Computed values

Task: estimate the DFT (LDA) result for Bi2SbAsSeTe5 (space group Pm) (remark: doubtful: it includes the strain energy of another functional's geometry).
Answer: ΔH_f -0.16 eV/atom

Q: What does MACE-MPA-0 (machine-learned potential) give for the (100) NbW surface (space group #65) (slab thickness = 6.4 Å)?
A: The E_surf is 3.01 J m-2.

Q: What does DFT (LDA) give for 2H-GaS?
A: The calculated band gap is 1.35 eV.
When it is measured, the band gap is 2.5 eV.

Q: What does MACE-MPA-0 (machine-learned potential) give for the (10-10) delta-Ni2Al3 surface (space group #164) (slab thickness = 10.5 Å)?
A: The E_surf is 2.09 J m-2.